Q: What does r2SCAN+rVV10 shifted to the HSE06 gap give for MgSe (space group R3m)?
A: The index of refraction at 589 nm for light polarized perpendicular to the c-axis is 2.16 and the c-axis refractive index at 589 nm is 2.18.
Experimentally, MgSe (phase not stated) has a refractive index of 2.42 (at 589 nm) and a refractive index of 2.48 (at 589 nm).

Q: What does r2SCAN+rVV10 shifted to the HSE06 gap give for C2H10Ga2Ge4N2O12 (space group P-1)?
A: The refractive index at 589 nm for light polarized at 28° to b is 1.68, the n (λ = 589 nm, E at 46° to c) is 1.68 and the n (λ = 589 nm, E at 41° to a) is 1.70.

Q: What does r2SCAN+rVV10 shifted to the HSE06 gap give for NaAgHgCl4 (space group Imma)?
A: The refractive index along the a axis at 589 nm is 2.06, the refractive index at 589 nm for light polarized along b is 2.19 and the c-axis refractive index at 589 nm is 1.96.

Q: What does r2SCAN+rVV10 shifted to the HSE06 gap give for C7H16AgB11N4 (space group P-1)?
A: The refractive index at 589 nm for light polarized at 24° to b is 1.73, the n (λ = 589 nm, E at 21° to a) is 1.76 and the n (λ = 589 nm, E at 47° to c) is 1.79.

Task: estimate the r2SCAN shifted to the HSE06 gap result for KLu2CuS4 (space group Cmcm).
Answer: refractive index along the a axis at 589 nm 2.53, refractive index at 589 nm for light polarized along b 2.44 and c-axis refractive index at 589 nm 2.58

Task: estimate the r2SCAN+U shifted to the HSE06 gap result for SrPaMo2O8 (space group I-4).
Answer: index of refraction at 589 nm for light polarized perpendicular to the c-axis 2.71 and c-axis refractive index at 589 nm 2.08

Task: estimate the r2SCAN+rVV10 shifted to the HSE06 gap result for ZrTl2Cl5F (space group I4mm).
Answer: index of refraction at 589 nm for light polarized perpendicular to the c-axis 2.02 and c-axis refractive index at 589 nm 2.01

Task: estimate the r2SCAN shifted to the HSE06 gap result for ZrTiIr2As2 (space group Pm).
Answer: c-axis refractive index at 589 nm 4.62, refractive index at 589 nm for light polarized along b 4.63 and index of refraction for 589 nm light polarized perpendicular to the bc-plane 4.66

Q: What does r2SCAN+rVV10 shifted to the HSE06 gap give for K2Tl2SnCl6 (space group C2/m)?
A: The n (λ = 589 nm, E at 32° to a) is 1.91, the refractive index at 589 nm for light polarized along b is 1.98 and the n (λ = 589 nm, E at 51° to c) is 2.00.

Task: estimate the r2SCAN+rVV10 shifted to the HSE06 gap result for KNaIn2Cl8 (space group I-4).
Answer: index of refraction at 589 nm for light polarized perpendicular to the c-axis 1.75 and c-axis refractive index at 589 nm 1.73

Task: estimate the r2SCAN+U shifted to the HSE06 gap result for CoCd2PbF8 (space group P2/m).
Answer: n (λ = 589 nm, E at 24° to a) 1.70, refractive index at 589 nm for light polarized along b 1.71 and n (λ = 589 nm, E at 27° to c) 1.71

Task: estimate the r2SCAN+rVV10 shifted to the HSE06 gap result for Tl2PbThS4 (space group P2/m).
Answer: n (λ = 589 nm, E at 24° to c) 3.08, refractive index at 589 nm for light polarized along b 3.16 and n (λ = 589 nm, E at 42° to a) 3.19

Task: estimate the r2SCAN+rVV10 shifted to the HSE06 gap result for CuTlBr5 (space group C2/c).
Answer: c-axis refractive index at 589 nm 1.53, index of refraction for 589 nm light polarized perpendicular to the bc-plane 2.60 and refractive index at 589 nm for light polarized along b 2.74

Q: What does r2SCAN+rVV10 shifted to the HSE06 gap give for GaTe (space group C2/m)?
A: The n (λ = 589 nm, E at 46° to c) is 3.17, the refractive index at 589 nm for light polarized along b is 3.34 and the n (λ = 589 nm, E at 21° to a) is 3.40.

Task: estimate the r2SCAN+U shifted to the HSE06 gap result for CoTlCl3 (space group Pbca).
Answer: refractive index along the a axis at 589 nm 2.00, refractive index at 589 nm for light polarized along b 1.99 and c-axis refractive index at 589 nm 1.98

Q: What does r2SCAN+U shifted to the HSE06 gap give for Mo3Fe2NaO12 (space group P-1)?
A: The refractive index (589 nm, nearly ⊥ ab plane) is 1.89, the refractive index at 589 nm for light polarized at 7° to b is 2.11 and the refractive index at 589 nm nearly parallel to a* is 2.16.

Q: What does r2SCAN+rVV10 shifted to the HSE06 gap give for GaRhCl6 (space group C2)?
A: The refractive index along c* at a wavelength of 589 nm is 2.04, the refractive index along the a axis at 589 nm is 2.16 and the refractive index at 589 nm for light polarized along b is 2.16.

Q: What does r2SCAN shifted to the HSE06 gap give for In2Te3O9 (space group Pnma)?
A: The refractive index along the a axis at 589 nm is 2.09, the refractive index at 589 nm for light polarized along b is 2.17 and the c-axis refractive index at 589 nm is 2.20.

Q: What does r2SCAN shifted to the HSE06 gap give for GaMgLiF6 (space group P42nm)?
A: The index of refraction at 589 nm for light polarized perpendicular to the c-axis is 1.41 and the c-axis refractive index at 589 nm is 1.43.

Task: estimate the r2SCAN+rVV10 shifted to the HSE06 gap result for C12H24CoN18O10 (space group P-1).
Answer: refractive index at 589 nm for light polarized at 17° to b 1.44, n (λ = 589 nm, E at 50° to a) 1.74 and n (λ = 589 nm, E at 35° to c) 1.95

Q: What does r2SCAN+rVV10 shifted to the HSE06 gap give for InBiS (space group C2/m)?
A: The index of refraction for 589 nm light polarized perpendicular to the bc-plane is 3.58, the refractive index at 589 nm for light polarized along b is 3.77 and the c-axis refractive index at 589 nm is 3.97.

Q: What does r2SCAN shifted to the HSE06 gap give for GaInBa2O5 (space group Cmc21)?
A: The refractive index along the a axis at 589 nm is 1.99, the refractive index at 589 nm for light polarized along b is 1.94 and the c-axis refractive index at 589 nm is 1.95.

Q: What does r2SCAN shifted to the HSE06 gap give for RbAmC2O6 (space group C2/c)?
A: The n (λ = 589 nm, E at 19° to c) is 1.61, the n (λ = 589 nm, E at 40° to a) is 1.72 and the refractive index at 589 nm for light polarized along b is 1.72.

Task: estimate the r2SCAN shifted to the HSE06 gap result for Sr2ScGaO5 (space group Ima2).
Answer: refractive index along the a axis at 589 nm 1.87, refractive index at 589 nm for light polarized along b 1.90 and c-axis refractive index at 589 nm 1.88

Q: What does r2SCAN shifted to the HSE06 gap+SOC give for Bi2RbBr7 (space group P-1)?
A: The n (λ = 589 nm, E at 23° to a) is 2.37, the n (λ = 589 nm, E at 28° to c) is 2.40 and the refractive index at 589 nm for light polarized at 27° to b is 2.43.

Task: estimate the r2SCAN+U shifted to the HSE06 gap result for MoScSr4O8 (space group P2/m).
Answer: refractive index at 589 nm for light polarized along b 2.14, refractive index along the a axis at 589 nm 2.14 and refractive index along c* at a wavelength of 589 nm 2.18

Q: What does r2SCAN+rVV10 shifted to the HSE06 gap give for InBi3Se6 (space group P21/m)?
A: The n (λ = 589 nm, E at 27° to a) is 4.32, the n (λ = 589 nm, E at 29° to c) is 4.36 and the refractive index at 589 nm for light polarized along b is 4.74.

Task: estimate the r2SCAN+rVV10 shifted to the HSE06 gap result for PbXe3F18As2 (space group C2/m).
Answer: n (λ = 589 nm, E at 23° to c) 1.62, refractive index at 589 nm for light polarized along b 1.63 and n (λ = 589 nm, E at 13° to a) 1.75

Task: estimate the r2SCAN shifted to the HSE06 gap+SOC result for RbLi2BiCl6 (space group R-3).
Answer: index of refraction at 589 nm for light polarized perpendicular to the c-axis 1.87 and c-axis refractive index at 589 nm 1.81

Q: What does r2SCAN+rVV10 shifted to the HSE06 gap give for CaAl2(CO3)2(OH)4·4H2O (space group P-1)?
A: The refractive index for 589 nm light polarised perpendicular to (010) is 1.51, the n (λ = 589 nm, E at 6° to a) is 1.59 and the refractive index (589 nm, nearly ⊥ ab plane) is 1.61.

Q: What does r2SCAN+U shifted to the HSE06 gap give for MnOF (space group P41212)?
A: The index of refraction at 589 nm for light polarized perpendicular to the c-axis is 2.40 and the c-axis refractive index at 589 nm is 2.45.

Task: estimate the r2SCAN+rVV10 shifted to the HSE06 gap result for C8H6F3NO (space group P-1).
Answer: n (λ = 589 nm, E at 44° to c) 1.49, n (λ = 589 nm, E at 31° to a) 1.87 and refractive index at 589 nm for light polarized at 32° to b 1.90